Computed values

When ZnSbO2F in P21/m is calculated with rVV10, the energy of formation is -1.8 eV/atom.